## Sc₈AsP₃Sb₄ [No. 139]
MACE-MPA-0 (machine-learned potential) results
formation energy from the elements: -1.08 eV per atom

## Cd3ZnSTe3 [R3m]
optPBE-vdW results
remark: doubtful: it includes the strain energy of another functional's geometry
formation energy from the elements: -0.48 eV per atom

## Ba2Ir2BGe2 [C2/m]
PBEsol results
formation energy from the elements: -0.61 eV per atom

## GaIn₃Ti₂Ca [No. 42]
SCAN+rVV10 results
formation energy from the elements: -0.43 eV per atom

## Hf₅Si₄ [No. 193]
PBEsol results
formation energy from the elements: -0.81 eV per atom

## RhLi₂K₂O₄ [No. 12]
MACE-MPA-0 (machine-learned potential) results
formation energy from the elements: -1.48 eV per atom

## InTi₃S₆ [No. 148]
r²SCAN results
formation energy from the elements: -1.41 eV per atom

## In₅Se [No. 8]
LDA results
remark: doubtful: it includes the strain energy of another functional's geometry
formation energy from the elements: -0.12 eV per atom

## Cd₄At₇Cl [No. 1]
optPBE-vdW results
remark: doubtful: it includes the strain energy of another functional's geometry
formation energy from the elements: -0.72 eV per atom

## Ba2La6Te5S3 [Imm2]
PBEsol results
formation energy from the elements: -1.74 eV per atom

## Ag₃TeSe₃F [No. 160]
HSE06 results
formation energy from the elements: -0.39 eV per atom

## Ti₄HfN₅ [No. 71]
r²SCAN results
formation energy from the elements: -1.97 eV per atom

## CuCs₅Sb₂ [No. 166]
optB88-vdW results
formation energy from the elements: -0.56 eV per atom

## Al₅N₃As₂ [No. 5]
PBEsol results
formation energy from the elements: -0.84 eV per atom

## sodium tetrathiotantalate [No. 121]
r2SCAN+SOC results
remark: doubtful: it includes the strain energy of another functional's geometry
formation energy from the elements: -1.33 eV per atom

## ScNa₂O₆I [No. 148]
HSE06 results
formation energy from the elements: -1.69 eV per atom

## GeCr₂VSe₆ [No. 146]
PBEsol results
formation energy from the elements: -0.44 eV per atom

## SnTi₂PbO₆ [No. 38]
r²SCAN results
formation energy from the elements: -2.55 eV per atom

## CrLi₂NaO₄ [No. 121]
r²SCAN results
formation energy from the elements: -2.14 eV per atom

## CuAl2-type CuIn₂
MACE-MPA-0 (machine-learned potential) results
formation energy from the elements: 0.00 eV per atom

## AlIn₂NAs₂ [No. 156]
HSE06 results
remark: doubtful: it includes the strain energy of another functional's geometry
formation energy from the elements: -0.12 eV per atom

## CaRuO3 [P6322]
r²SCAN results
formation energy from the elements: -1.99 eV per atom

## ZrGeSSe3 [Cmc21], sheet, 1 layer
rVV10 results
formation energy from the elements: -0.73 eV per atom

## Hg2Zn2STe3 [Cm]
SevenNet-l3i5 (machine-learned potential) results
formation energy from the elements: -0.31 eV per atom

## AlScMg₃SiO₈ [No. 8]
MACE-MPA-0+D3(BJ) (machine-learned potential) results
formation energy from the elements: -3.02 eV per atom

## LiK₇O₄ [No. 215]
HSE06 results
formation energy from the elements: -0.96 eV per atom

## AuPt₅V₄ [No. 123]
r2SCAN+SOC results
remark: doubtful: it includes the strain energy of another functional's geometry
formation energy from the elements: -0.52 eV per atom

## SnCu₂Au₂ [No. 127]
SG4 results
remark: doubtful: it includes the strain energy of another functional's geometry
formation energy from the elements: -0.07 eV per atom

## Ga₃InTe₁₀ [No. 8]
LDA results
remark: doubtful: it includes the strain energy of another functional's geometry
formation energy from the elements: -0.17 eV per atom

## lanthanum yttrium oxide [No. 148]
HSE06 results
formation energy from the elements: -3.64 eV per atom

## Ga₃In₃P₄Sb₂ [No. 8]
MACE-MPA-0 (machine-learned potential) results
formation energy from the elements: -0.22 eV per atom

## Sn₃Ni [No. 176]
r2SCAN+rVV10 results
remark: doubtful: it includes the strain energy of another functional's geometry
formation energy from the elements: 0.01 eV per atom